Calculated properties

vacancy-compensated Ga-doped ZrO$_2$ in the antipolar Pbca structure, 12.5% Ga on cation sites, 3.12% V_O on O sites, epitaxially strained to the (111) plane of the polar phase at -2% biaxial strain, in its own lowest-energy orientation, single Zr$_{28}$Ga$_4$O$_{62}$ SQS; r2SCAN+rVV10; volume per cation site 32.71 Å³; mean in-plane stress (positive if tensile) -4.2 GPa
ZrO$_2$ (polar orthorhombic, No. 29) doped with Y and V on 6.25% and 6.25% of the cation sites respectively, fully relaxed Zr$_{28}$Y$_2$V$_2$O$_{64}$ supercell, one special quasi-random structure; r2SCAN+rVV10; volume per cation site 34.27 Å³; mean polar displacement of the anions from their fluorite sites 0.217 Å
w-ZnO with 2.08% Ce and 2.08% compensating vacancies on the cation sublattice, stress-free, single Zn$_{46}$CeO$_{48}$ special quasirandom structure, collective polarization reversal through the hexagonal-BN-like intermediate; r2SCAN+rVV10; volume per cation site (at the transition state) 22.43 Å³; c/a ratio (at the transition state) 1.307; theoretical band gap (at the transition state) 1.42 eV
HfO$_2$ (polar orthorhombic Pca2₁) doped with Mg on 3.12% of the cation sublattice and charge-balanced by vacancies on 1.56% of O sites, (001) thin film, in-plane biaxial strain +2%, one Hf$_{31}$MgO$_{63}$ quasirandom supercell, homogeneous ferroelectric switching along the Pbcm path in which O²⁻ penetrates the cation planes; r2SCAN+rVV10; volume per cation site (at the transition state) 33.01 Å³; theoretical band gap (at the transition state) 3.69 eV
wurtzite AlN with Be on 12.5% of the cation sites and Sn on 12.5% of the cation sites, stress-free, one quasi-random Al36Be6Sn6N48 cell, uniform polarization reversal through the layered hexagonal structure; r2SCAN+rVV10; volume per cation site (at the transition state) 20.27 Å³; c/a ratio (at the transition state) 1.324; theoretical band gap (at the transition state) 1.84 eV
vacancy-compensated Nd-doped HfO$_2$ in the antipolar Pbca structure, 6.25% Nd on cation sites, 1.56% V_O on O sites, epitaxially strained to the (111) plane of the polar phase at +2% biaxial strain, in its own lowest-energy orientation, single Hf$_{30}$Nd$_2$O$_{63}$ SQS; r2SCAN+rVV10; volume per cation site 34.25 Å³; mean in-plane stress (positive if tensile) 6.2 GPa
tetragonal (P42/nmc) Hf$_{0.5}$Zr$_{0.5}$O$_2$ doped with 12.5 at.% Ti (cation basis), epitaxially strained to the (111) plane of the polar phase at -2% biaxial strain, in its own lowest-energy orientation, single Hf$_{14}$Zr$_{14}$Ti$_4$O$_{64}$ SQS; r2SCAN+rVV10 (remark: the tetragonal cell is distorted, and is tetragonal only on average); volume per cation site 33.00 Å³; mean in-plane stress (positive if tensile) -3.0 GPa
vacancy-compensated La-doped ZrO$_2$ in the antipolar Pbca structure, 12.5% La on cation sites, 3.12% V_O on O sites, epitaxially strained to the (001) plane of the polar phase at +2% biaxial strain, in its own lowest-energy orientation, single Zr$_{28}$La$_4$O$_{62}$ SQS; r2SCAN+rVV10; volume per cation site 35.72 Å³; mean in-plane stress (positive if tensile) 3.8 GPa